Computed values

According to r2SCAN+SOC + Boltzmann transport with a constant relaxation time, cubic NaPt3O4 (Pm-3n) (r2SCAN lattice parameters and atomic positions) (remark: the same calculation in r2SCAN missed its lab check on Hall coefficients for a constant mean free path) has a low-field ordinary Hall constant at 295 K (positive if hole-like) of 0.756 ×10⁻¹⁰ m³/C.

According to r2SCAN+rVV10, HCl on NH-terminated θ-TaN(0001), a complete NH layer occupying the next N sites (molecular adsorbate, areal density 1.12 nm⁻²) (remark: not checked against measurements; an idealized termination; at best metastable, as a reacted form is lower in r2SCAN+rVV10) has an E_ads (negative for stable adsorption) of -0.40 eV.

At the r2SCAN+rVV10 level, La-substituted wurtzite AlN (33.3% cation-site substitution) ((0001)-oriented film at -2% biaxial strain, single Al32La16N48 special quasirandom structure, monodomain) (remark: this method missed its lab check) shows a piezoelectric charge constant d33,f of a clamped film, perpendicular to the film plane of 3.10 pm/V.

According to LAK on r2SCAN geometries, a Ga atom (neighbours O at 1.84, 1.87, 1.88 and 1.89 Å; nearest metal In at 2.95 Å; 4.27 Å from the defect) at an O vacancy (charge +1; the missing O was bonded to 1 In and 2 Ga; nearest metals Ga at 1.5 Å, Ga at 1.9 Å, In at 2.4 Å, Ga at 3.5 Å and Ga at 3.5 Å) in amorphous In-Ga oxide (In:Ga = 1:2) (remark: not checked against measurements; a learned potential made the glass; the isotropic part lacks core polarization; this form is never the stable one in HSE06) has an A_iso(⁶⁹Ga) of 120 MHz, a smallest-magnitude principal component of the ⁶⁹Ga HFC tensor of 115 MHz, a principal ⁶⁹Ga HFCC (middle in magnitude) of 115 MHz and a largest-magnitude principal value of the ⁶⁹Ga hyperfine tensor of 131 MHz.

According to r2SCAN meta-GGA, substitution of Si by P at the coincidence interface formed by the Si-terminated (111) surface of CoSi2 and the (0001) surface of Ru (A = 0.86 nm² per solute, coincidence lattice of 7:13 surface meshes, azimuthal rotation 5.2°, Ru strained by 2% and 2%) (remark: this method missed its lab check; an idealized interface, with no sites tried inside the Ru; the conductor would break within itself first) has a Rice-Wang ΔW_sep per solute, solute retained on the cleaved Ru surface (< 0 embrittling) of -0.51 eV and a change in work of separation per area for cleavage that leaves the solute on ruthenium of -0.10 J m-2.

At the RPBE on rescaled r2SCAN geometries level, a freestanding [10-10]-oriented nanowire, 0.65 nm in diameter, of hexagonal tungsten carbide (P-6m2) (modeled as a periodic W8C8 cell of 16 atoms) (remark: this method missed its lab check on elements' work functions; counted from a Fermi level inside its gap) shows an electron work function of 4.28 eV.

At the ωB97M-V/SMD//B3LYP-D4 level, the intermediate in the aqueous cleavage of the Si-Si bond of SiH(SiH3)2-SiH3 (a cluster model of silicon) by HF2⁻ (3 further explicit waters, etchant at 1 mol/L, associative path; at this point: adduct) shows a Si-Si WBO (bond to leaving group) of 0.81, an intrinsic atomic orbital (IAO) charge on the Si center of 0.33 e, an IAO charge on the leaving Si of 0.19 e and a Wiberg bond index of the newly formed Si–F bond of 0.24.

At the ωB97M-V/SMD//B3LYP-D4 level, the aqueous SiH2(SiH3)-SiH3 + H3O⁺ reaction (acid hydrolysis of the Si–Si bond in a cluster model of silicon) (adduct-free direct pathway, 1 M etchant, 3 added explicit waters) (remark: this method missed its lab check; probably too high, as the hydronium must stay beside the bond) shows a free energy of the pre-reaction complex with respect to the isolated reactants at 25 °C of 35.9 kJ/mol, a relative free energy of the TS (Si-O formation, Si-Si cleavage and 2 H transfers, separated reactants = 0, 25 °C) of 178.2 kJ/mol and a Gibbs energy ΔG of the post-reactive complex relative to the reactants at infinite separation (25 °C) of -18.8 kJ/mol.

At the ωB97M-V//ωB97X-D3(BJ) level, the gas-phase dissociation AsCl2(NHtBu)⁻ → AsCl(NHtBu) + Cl⁻ (remark: not checked against measurements) shows a ΔE of dissociation at 0 K of 1.11 eV.

At the ωB97M-V/SMD//B3LYP-D4 level, aqueous-phase Si-N cleavage by HF + H3PO4 in Si(NH2)3-NH2 (SiN cluster model) (3 additional explicit water molecules, 1 M preassociated etchant, associative pathway) (remark: this method missed its lab check) shows a third-intermediate (adduct) electronic energy relative to the reactants at infinite separation of -231.5 kJ/mol, an electronic energy of the fourth transition state (Si–N bond breaking) with respect to the isolated reactants of -193.2 kJ/mol and an Eel(product complex) − Eel(separated reactants) of -250.7 kJ/mol.

According to HSE06 (relaxed in HSE06), substitutional N on the O site in amorphous In-Ga-O (In:Ga = 3:1) (O site originally coordinated by two Ga at 1.81 and 1.99 Å and one In at 2.10 Å) (remark: a learned potential made the glass; not checked against measurements, and a related check on crystals missed; one site in one model; includes a lasting rearrangement of the glass) has an effective two-electron correlation energy (U_eff) of -0.77 eV.

At the CCSD(T)//PBE0-D3(BJ) level, the gas-phase reaction Ir(MeCp)(chd) → IrH(chd) + cyclo[C(CH2)CHCHCHCH] (chd: 1,3-cyclohexadiene) (remark: the same calculation in ωB97M-V missed its lab check on main-group barriers; the saddle lies below the separated products; a bond opens before this saddle, over an unknown barrier) shows a one-step enthalpy of activation, 298 K of 204.0 kJ/mol.

At the B2GP-PLYP-D3(BJ)//ωB97X-D3(BJ) level, electron-impact production of I⁺ from gaseous SiI with neutral Si and 2 free electrons in the final state (remark: not checked against measurements) shows an Eth (thermochemical, 0 K) of 13.29 eV.

According to r2SCAN+rVV10, AlN(10-10), with one OH on each top Al and one H on each top N, after replacing 4.3 OH per nm² by Cl (0.93 nm² cell) (remark: the starting surface has a lower form) has a valence band maximum of the slab's upper half relative to vacuum of -7.42 eV and a local LUMO energy in the slab's upper half (vacuum level as zero) of -2.34 eV.

At the HSE06 on r2SCAN geometries level, an In atom (bonded to 5 O; 2.70 Å from the defect) at interstitial H (charge -1; as a hydroxyl; nearest metals Zn at 2.4 Å, Zn at 2.5 Å, Zn at 2.5 Å, Zn at 2.6 Å and Zn at 2.7 Å) in amorphous indium-zinc oxide (1:5 In:Zn) (remark: such values missed their lab check, which had only other elements; a learned potential made the glass; metals trap two of the electrons, and in HSE06 such forms are almost never as stable as charge +1; includes a lasting rearrangement of the glass) shows a C_Q(¹¹⁵In) of -381 MHz.

At the RPBE//rev-vdW-DF2 level, the H-elimination step cyclo[C(CC)CCH(O)CHCHCH]* → cyclo[C(CC)CCH(O)CCHCH]* + H* on an Mo(111) slab (remark: not checked against measurements) shows a reaction energy for separately adsorbed reactants and products of 0.58 eV.

According to PW6B95-D3(BJ)//ωB97X-D3(BJ), the vapor-phase oxidative addition (OA) step Co(CO)2(NO) + HI → CoHI(CO)2(NO) (remark: the same calculation in ωB97M-V missed its lab check on transition metals' reaction enthalpies; spin-contaminated; the path may end in a higher isomer of the product) has a molar reaction enthalpy ΔrH at T = 298 K of -56.8 kJ/mol.

At the RPBE//rev-vdW-DF2 level, the reaction BH2N(C(CH3)(NCH3))(CH3)* → BHN(C(CH3)(NCH3))(CH3)* + H* on Rh(111) (remark: the top lies below the separated reactants or products) shows an ETS − EIS, with the adsorbed reactant as initial state of -0.09 eV and an ETS relative to the gas-phase reactant of -1.04 eV.

According to r2SCAN meta-GGA, face-centered cubic iridium (remark: not checked against measurements) has a square of the Drude plasma energy, (ħω_p)² of 116 eV².

According to r2SCAN+rVV10, trimethylaluminium on clean InAs(110) (molecular adsorbate, areal density 0.64 nm⁻²) (remark: this method missed its lab check; counts from the monomer, though the vapour can be largely dimers) has an E_ads (negative for stable adsorption) of -1.25 eV.

According to r2SCAN meta-GGA, an O atom (bonded to 2 In, 1 Ga and 1 Zn; 3.52 Å from the defect) at an O vacancy (charge +2; the missing O was bonded to 2 In and 1 Zn; nearest metals Zn at 2.0 Å, In at 2.1 Å, In at 2.3 Å, Zn at 2.7 Å and Zn at 3.1 Å) in glassy InGaZnO4 (remark: not checked against measurements; a learned potential made the glass; without the cell's charged background, about 0.2 eV higher per unit of positive charge; with the core hole its sign may differ) has an O 1s binding energy shift in the initial-state approximation, relative to the O mean in the pristine film of 0.26 eV and an initial-state oxygen 1s core-electron binding energy minus that of the same atom without the defect of 0.14 eV.

At the vdW-DF2 level, adsorbed acetic acid on the bare (111) surface of palladium (molecular adsorbate, areal density 0.95 nm⁻²) shows a shortest bond length between an O atom of the adsorbate and an Pd atom of the surface of 2.35 angstrom.

According to HSE06 on r2SCAN+rVV10 geometries, polar orthorhombic (Pca21) Hf0.5Zr0.5O2 ((001) layer under equibiaxial strain of 0%, one Hf16Zr16O64 special quasi-random cell, domain-wall-free switching with interchange of spacer and polar sublayers) (remark: not checked against measurements) has a transition-state energy for polarization switching, relative to the initial polar state of 61.8 meV per formula unit.

According to HSE06 hybrid DFT, a Si dangling bond back-bonded to three C atoms near the interface of SiO2 on the polar (0001) and (000-1) faces of 4H-SiC (0.8 Å into the 4H-SiC from interface 1, the Si face, (0001), of 4H-SiC against SiO2, total charge 0, reaction: Si-H + HF → Si-F + H2) (remark: one path at one site in one model; not checked against measurements) has an energy of the initial state with respect to a lone neutral passivated site and a free HF molecule of -0.21 eV, a transition-state energy relative to the isolated neutral passivated site and gas-phase HF of 1.32 eV, a relative energy of the final state (zero = neutral passivated site alone + HF gas) of -0.69 eV and a ΔE_rxn (separated reactants → separated products) of -0.83 eV.

According to r2SCAN+SOC + a Boltzmann size-effect model, tetragonal YNi2Ge2 (I4/mmm) (single-crystalline, specularity parameter p = 0, average over crystal orientations) (remark: not checked against measurements; its bulk resistivity comes from a calculation that missed its lab check) has a thin-film resistivity at 295 K and 5 nm thickness of 37.2 uOhm cm, a thin-film resistivity at 295 K and 10 nm thickness of 30.9 uOhm cm, a thin-film resistivity at 295 K and 20 nm thickness of 27.6 uOhm cm and a thin-film resistivity at 295 K and 50 nm thickness of 25.7 uOhm cm.

At the r2SCAN ΔSCF level, a Zn atom (neighbours O at 1.92, 1.99, 2.07 and 2.21 Å; H at 1.68 Å; nearest metal Zn at 2.77 Å; 1.68 Å from the defect) at interstitial H (charge -1; as H on metal; nearest metals Zn at 1.7 Å, In at 1.7 Å, Zn at 2.5 Å, In at 3.1 Å and In at 3.3 Å) in a-InGaZnO (In:Ga:Zn = 5:1:3) (remark: not checked against measurements; a learned potential made the glass; usually not the lowest form at this charge; without the cell's charged background, about 0.2 eV higher per unit of positive charge) shows a Zn 2p core-level binding energy shift relative to the Zn average in the defect-free film of -0.29 eV.

According to optB88-vdW//rev-vdW-DF2, the reaction Pt(CH2CHCH2)2(g) + 1/3 Si3H8(g) → PtSi(s) + 2 CH3CHCH2(g) + 1/3 H2(g) (remark: this method missed its lab check, putting depositions too far uphill) has a ΔE_elec of reaction of -3.39 eV, a Gibbs free energy change at 200 °C for gaseous reactants and products each at 1 bar of -4.01 eV, a Gibbs free energy change at 300 °C for gaseous reactants and products each at 1 bar of -4.16 eV and a Gibbs free energy change at 400 °C for gaseous reactants and products each at 1 bar of -4.31 eV.

According to r2SCAN meta-GGA, nickel in an interstitial position in rhombohedral PZT 50/50 (R3m) has a nearest-neighbour distance dNN of Ni (neighbour: O), charge +4 of 1.86 angstrom, a nearest-neighbour distance dNN of Ni (neighbour: O), charge +3 of 1.87 angstrom, a nearest-neighbour distance dNN of Ni (neighbour: O), charge +2 of 1.88 angstrom, a nearest-neighbour distance dNN of Ni (neighbour: O), charge +1 of 2.02 angstrom and a nearest-neighbour distance dNN of Ni (neighbour: O), charge 0 of 1.91 angstrom.

At the DD-RSH-CAM level, a cobalt dopant on a tin site in cassiterite (tin dioxide) (remark: the carriers may be the host's own; a charge may not be stable; a further charge may be stable; this method missed its lab check) shows a highest stable charge state of 3 e.

According to rev-vdW-DF2, the reaction Ta((CH3)3CN)(N(CH3)2)2* → Ta((CH3)3CN)(N(CH3)2)* + N(CH3)2* on Al-terminated Al3Ta(110) (remark: this method missed its lab check) has an ETS − EIS, with the adsorbed reactant as initial state of 0.68 eV.

At the PBEsol on r2SCAN geometries level, Sn on Ta's site in amorphous TaC (mean over sites) (remark: not checked against measurements; a learned potential made the glass; some hops don't start from their lowest state; sites were chosen for an easy hop of the host's atom) shows a binding energy of the solute–V_Ta pair at neighbouring sites (positive = bound) of 0.90 eV.

According to PBE0-D3(BJ)/SMD//B3LYP-D4 with 12 explicit outer waters, the ionization equilibrium [YCl2(H2O)6]⁺ ⇌ H⁺ + [YCl2(OH)(H2O)4] + H2O in aqueous media (remark: the same calculation in ωB97M-V/SMD missed its lab check; the method's mean absolute error on like measurements is 2.2 log units; a species may have a lower form) has a dissociation constant (pKa, 25 °C) of 4.7.